| Formula | Space group | Case | Theory | Remark | Result |
|---|---|---|---|---|---|
| nitrided SiO2 on Si0.75Ge0.25(110) strained to Si | - | O atom (bonded to 2 Si at 1.60 to 1.66 Å with an angle of 157°; 3.1 Å from the defect's centre; 0.7 Å into the amorphous SiO2 from the interface) at a Si dangling bond (backed by two Si and one Ge) (charge -1; 0.3 Å into the Si0.75Ge0.25 from the interface) in a stack | HSE06 ΔSCF | atoms' shifts narrowly missed their lab check; one small model of the interface | EB − ⟨EB⟩ for O 1s (average taken inside the amorphous SiO₂ without the defect) -1.49 eV |
| amorphous multicomponent oxide with In, Ga and Zn cations in a mole ratio of 1:3:6 | - | O atom (bonded to 1 Ga and 2 Zn; 2.85 Å from the defect) (the higher in coupling of 2 such) at interstitial H (charge -1; as H on metal; nearest metals Zn at 1.6 Å, Zn at 1.9 Å, Zn at 2.7 Å, Ga at 2.9 Å and Zn at 3.3 Å) | r²SCAN | such values missed their lab check; a learned potential made the glass; usually not the lowest form at this charge; includes a lasting rearrangement of the glass | ¹⁷O QCC (C_Q) 5.06 MHz; electric-field-gradient (EFG) asymmetry η 0.49 |
| alpha-Al2O3 | R-3c | interstitial W, charge +2, spin 1, about S6 symmetry, nucleus: Al with 6 O at 1.82 to 2.00 Å, 3.71 Å from the atom with the most spin, mean of 6 alike | PBEsol on HSE06 geometries | - | aluminum-27 nuclear quadrupole coupling eQV_zz/h -3.01 MHz; net spin within the atom's Voronoi cell 0.003 electrons |
| the aqueous cleavage of the Si-H bond of SiF3-H by water (helped by H3PO4) | - | 3 further explicit waters, etchant at 1 mol/L, associative path | ωB97M-V/SMD//B3LYP-D4 | this method missed its lab check; the change with temperature is unreliable | Gibbs energy of activation at 80 °C taken as the largest increase from the reactants or any preceding minimum 82.5 kJ/mol; log10 of the per-bond transition state theory rate in s⁻¹ at 80 °C in 1 M etchant 0.7; Gibbs energy of activation at 160 °C taken as the largest increase from the reactants or any preceding minimum 96.7 kJ/mol; log10 of the per-bond transition state theory rate in s⁻¹ at 160 °C in 1 M etchant 1.3 |
| free monolayer of h-BN | - | recoil ejection of N from the surface, kick 25° from the outward normal at a random open azimuth to the N atom, which has 3 N-B bonds to the surface and is outermost, 4.06 nm² cell at 0 K, one trajectory after a recoil of 20.71 eV | r2SCAN molecular dynamics | - | N restoring force (t = 39.62 fs) 0.97 eV/Å; N restoring force (t = 49.08 fs) 0.32 eV/Å |
| amorphous In-Zn oxide (In:Zn = 1:1) | - | H atom (neighbours Zn at 1.67 Å (which has 2 O), In at 1.91 Å (5 O); nearest O at 2.51 and 2.54 Å) at an O vacancy with one H 2.0 Å away (charge -1; as H on metal; the missing O was bonded to 3 In and 1 Zn; the metals nearest to the vacant site are Zn at 1.5 Å, In at 2.0 Å, In at 2.3 Å, In at 2.8 Å and In at 3.0 Å) | LAK on r2SCAN geometries | such values missed their lab check, which had only other elements; a learned potential made the glass; it may ionize in a larger cell; metals trap two of the electrons, and in HSE06 such forms are almost never as stable as charge +1; the sign means little, as η is near 1 | C_Q(²H) 0.043 MHz; electric-field-gradient (EFG) asymmetry η 0.98 |
| O vacancy with added NH near the interface of monoclinic HfO₂(001) on amorphous SiO₂ | - | 0.7 Å from interface 1 in m-HfO₂ | HSE06 | one site in one model; this method missed its lab check | A_iso(14N) of the atom with the highest spin population, q = +1 26.1 MHz |
| Ti₃AlC(001)/a-HfO₂/Ti₃AlC(001) stack | - | Ti vacancy (in the electrode's outer plane; nearest its centre are C at 2.1 Å, O at 2.2 Å and Ti at 2.8 Å) in a stack | PBEsol on r2SCAN geometries | atoms' shifts narrowly missed their lab check; one small model of the interface; the stack's own moments are left out | initial-state contribution to the defect-induced C 1s binding-energy shift of an atom 2.1 Å from the defect's center -0.18 eV; initial-state contribution to the defect-induced O 1s binding-energy shift of an atom 2.2 Å from the defect's center -0.62 eV; defect-induced Ti 2p core-level binding energy shift (initial-state approximation, mean of 2 atoms at 2.8 Å from the defect centre) -0.04 eV; initial-state contribution to the defect-induced Al 2p binding-energy shift of an atom 2.8 Å from the defect's center 0.02 eV; defect-induced Ti 2p core-level binding energy shift (initial-state approximation, mean of 2 atoms at 3.0 Å from the defect centre) -0.12 eV; initial-state contribution to the defect-induced Al 2p binding-energy shift of an atom 3.0 Å from the defect's center 0.05 eV |
| MoSi₂ (molybdenum disilicide) | I4/mmm, No. 139 | O interstitial (Oᵢ), in equilibrium with H₂O and H₂ at 1 bar each, compound phases excluded | RPBE on rescaled r2SCAN geometries | not checked against measurements | log₁₀ solubility of O (O/host atomic ratio) at 100 °C -51.4; log₁₀ solubility of O (O/host atomic ratio) at 400 °C -29.5; log₁₀ solubility of O (O/host atomic ratio) at 800 °C -19.1 |
| OH-terminated α-cristobalite SiO₂(101) with 4.9 OH nm⁻² as single silanols | - | reaction Sn-O-H* + InMe3 → Sn-O-InMe2* + CH4 (next cycle's ligand exchange; following O-H* + SnCl4 → O-SnCl3* + HCl and then O-SnCl3* + H2O → O-SnCl2(OH)* + HCl and then O-SnCl2(OH)* + H2O → O-SnCl(OH)2* + HCl and then O-SnCl(OH)2* + H2O → O-Sn(OH)3* + HCl; the grafted Sn is bonded to one O and one OH of the surface), 1.63 nm² supercell | transition-state theory on r2SCAN+rVV10 | this method missed its lab check on barriers; other bonds change too; the starting surface has a lower form | log10(kf/s⁻¹) at 400 °C starting from the adsorbed pre-reaction complex 7.6 |
| antipolar orthorhombic (Pbca) HfO2 with Ba on 3.12% of the cation sites and W on 3.12% of the cation sites | - | stress-free, one quasi-random Hf30BaWO64 cell | r2SCAN+rVV10 | - | CN_eff(O) 3.3; average bond distance of O to its bonded neighbors 2.125 Å |
| (111) face of TiN with NH filling all positions of the missing next nitrogen layer | - | W atom (in F5W; bonded to 5 F, and to N of the surface) of the adsorbed product of the step N-H* + WF6 → N-WF5* + HF, 1.08 nm⁻² coverage | r2SCAN on r2SCAN+rVV10 geometries | an idealized termination; the product may have lower forms | ground-state q_Bader(W) 3.16 e; net Bader charge of the core-ionized tungsten atom, core-hole charge included 2.78 e; extra electrons in the adsorbate's Bader volumes with the core hole relative to the ground state (overestimate of charge transfer) 1.25 |
| IrO(CH₂CHCHCH₂)* → Ir(CH₂CHCHCH₂)* + O* on Ir(211) | - | - | harmonic transition-state theory on optB88-vdW//rev-vdW-DF2 | the same calculation in rev-vdW-DF2 missed its lab check on barriers | base-10 logarithm of the forward reaction rate constant in s⁻¹ at 200 °C 7.9; base-10 logarithm of the forward reaction rate constant in s⁻¹ at 300 °C 8.8; base-10 logarithm of the forward reaction rate constant in s⁻¹ at 400 °C 9.5; 300 °C reverse rate constant per site at unit coverages, log10(k/s⁻¹) 2.7 |
| In_3/1T-HfS₂ (monolayer) | - | most stable isomer not lying flat on the surface | r2SCAN+rVV10 | - | smallest In-In separation within the cluster 3.13 Å; shortest adsorbate–S(surface) distance 2.66 Å; cluster net charge from Bader analysis 1.69 e; total Hirshfeld spin moment of the cluster 0.0 μ_B; cluster adhesion energy referenced to the unrelaxed gas-phase cluster in its supported shape (positive means bound) 2.40 eV |
| Si-H bond of SiH₂(SiH₃)-H, a model cluster for silicon, oxidized by aqueous H₂O₂ in the presence of HF | - | stepwise oxidation by 1 molar preassociated etchant with 3 added explicit waters | ωB97M-V/C-PCM//B3LYP-D4 | this method missed its lab check; the change with temperature is unreliable | log₁₀(k_TST/s⁻¹) per bond (80 °C, [preassociated etchant] = 1 M) -11.0 |
| amorphous HfO₂ with a surface fluorine density of 6.7 nm⁻² | - | F atom (bonded to Cl; F-Cl 1.70 Å) of intact adsorbed ClF3, 0.84 nm⁻² coverage | r2SCAN on r2SCAN+rVV10 geometries | one small patch, and a learned potential made the glass; the surface is metastable, as it has a lower form; partly dissociated, with a bond stretched by over 18%; at best metastable, as a reacted form is lower | ground-state q_Bader(F) -0.42 e |
| 4H-silicon carbide | P6₃mc, No. 186 | Al substitutional on Si complexed with a Mg substitutional on Si (Al(Si)–Mg(Si)), lowest formation energy configuration for each q | DD-r2SCAN | the spin is unsure; the pair may not be bound; its two charges lie on unlike sites or axes; not checked against measurements | (−1/−2) thermodynamic transition level above the valence band edge 1.20 eV; linear pressure coefficient of ε(-1/-2) − E_VBM 2 meV/GPa; pressure coefficient of the (-1/-2) transition level relative to the conduction band, as depth below the CBM 1 meV/GPa |
| second transition state (TS2) in the mechanism by which H₃PO₄ cleaves the Zr–O bond of Zr(OH)₃-OZr(OH)₃ (a cluster representing ZrO₂) in water | - | 3 further explicit waters, etchant at 1 mol/L, a path on which the metal first binds the new group; at this point: H transfer | ωB97M-V/SMD//B3LYP-D4 | - | Zr-O Wiberg bond order (bond to the leaving group) 0.53; intrinsic atomic orbital (IAO) charge on the Zr center 1.73 e; net atomic charge of the leaving O from IAO population analysis -0.84 e |
| hydrogen transfer from adsorbed COH to the Si-terminated HfSi(210) surface (b < c < a setting) to form adsorbed CO | - | - | harmonic transition-state theory on r2SCAN+rVV10//rev-vdW-DF2 | the same calculation in rev-vdW-DF2 missed its lab check on barriers | base-10 logarithm of the forward reaction rate constant in s⁻¹ at 200 °C 7.6; base-10 logarithm of the forward reaction rate constant in s⁻¹ at 300 °C 8.6; base-10 logarithm of the forward reaction rate constant in s⁻¹ at 400 °C 9.3; 300 °C reverse rate constant per site at unit coverages, log10(k/s⁻¹) 0.8 |
| reaction Rh(Cp)* → Rh* + (Cp)* on Rh(100) | - | - | RPBE//rev-vdW-DF2 | - | reaction barrier measured from the adsorbed reactant 1.29 eV |
| amorphous multicomponent oxide with In, Ga and Zn cations in a mole ratio of 2:3:1 | - | O atom (bonded to 1 In and 3 Ga; 2.93 Å from the defect) at interstitial H (charge -1; as H on metal; nearest metals Ga at 1.7 Å, In at 2.2 Å, Ga at 2.8 Å, Zn at 2.9 Å and In at 3.0 Å) | LAK on r2SCAN geometries | such values missed their lab check; a learned potential made the glass; usually not the lowest form at this charge; includes a lasting rearrangement of the glass | ¹⁷O QCC (C_Q) -2.54 MHz |
| *CH₃NH₂ → *CH₃ + *NH₂ on the Al-terminated (101̄1) facet of Ni₂Al₃ | - | - | r2SCAN+rVV10//rev-vdW-DF2 | not checked against measurements | energy of reaction with all species adsorbed separately -1.66 eV |
| gaseous S(OH) | - | name: hydroxosulfur | binary-encounter-Bethe (BEB) theory on G0W0 levels//ωB97X-D3(BJ) | not checked against measurements | 70 eV total electron ionisation (EI) cross-section 5.63 Å²; 100 eV total electron ionisation (EI) cross-section 5.48 Å²; 200 eV total electron ionisation (EI) cross-section 4.36 Å²; 500 eV total electron ionisation (EI) cross-section 2.57 Å²; 1000 eV total electron ionisation (EI) cross-section 1.56 Å² |
| polar orthorhombic (Pca21) ZrO2 with Sc on 12.5% of the cation sites and compensating vacancies on 3.12% of the O sites | - | clamped to the polar phase's (001) plane at -2% biaxial strain, in its own lowest orientation, one quasi-random Zr28Sc4O62 cell | HSE06 on r2SCAN+rVV10 geometries | not checked against measurements | theoretical band gap Eg (counting any defect levels) 5.2 eV |